Computed values

rearranged form of fluorinated monoclinic HfO2(-111), with F, then modified (O replaced by 2 F: 4.6 per nm²), recoil ejection of HfF4 from the surface, kick along the outward normal to the group HfF4 as a whole with ligands that it shared with its neighbours, which has 2 Hf-F and 2 F-Hf bonds to the surface and whose Hf lies 1.26 Å below the highest atom, 1.31 nm² cell at 0 K | PBEsol on r²SCAN geometries (remark: not checked against measurements) | unrelaxed removal energy of neutral HfF₄ (all atoms fixed): 5.39 eV
(2×1)-reconstructed Si(100) surface with each dimer bearing one H and one OH, the latter always on the same side of the row, and then 0.8 × 10¹⁴ cm⁻² of Cl put in place of OH, recoil ejection of SiCl from the surface, 1.18 nm² cell, 0 K, initial velocity along the outward normal given to the whole SiCl unit, which is anchored by 3 Si-Si bonds and whose Si sits 2.10 Å below the top atom | r²SCAN (remark: this method missed its lab check on differences between elements' cohesive energies) | unrelaxed removal energy of neutral SiCl (all atoms fixed): 6.39 eV